Simulation summary

Compound & Case & Method & Remark & Result \\
\hline
amorphous multicomponent oxide with In, Ga and Zn cations in a mole ratio of 1:2:1 & O atom (bonded to 1 In and 2 Ga; 2.89 Å from the defect) at an O vacancy holding one H (charge +1; as H on metal; the missing O was bonded to 1 In, 1 Ga and 1 Zn; nearest metals Ga at 1.8 Å, Zn at 2.3 Å, In at 2.6 Å, Ga at 3.2 Å and Zn at 3.3 Å) & r²SCAN & not checked against measurements; a learned potential made the glass; without the cell's charged background, about 0.2 eV higher per unit of positive charge; with the core hole its sign may differ & initial-state chemical shift of the O 1s binding energy from its mean in the defect-free film 0.18 eV; O 1s binding energy shift in the initial-state approximation, relative to the same atom without the defect -0.04 eV \\
α-cristobalite SiO2(101) with 4.9 single silanols per nm² & band of the Si-O stretch of OH bonded to Hf and Si (one mode per cell) at the reacting site before the step O-HfCl3* + Me2NNH2 → O-HfCl2(NHNMe2)* + HCl (earlier: HfCl4 binds at O-H and loses Cl as HCl), 1.6 nm² cell & GGA-PBEsol & not checked against measurements; less sure, as it couples to atoms that were held; rough, from few k-points & infrared intensity per cell, sum of the two in-plane polarizations 460 km/mol \\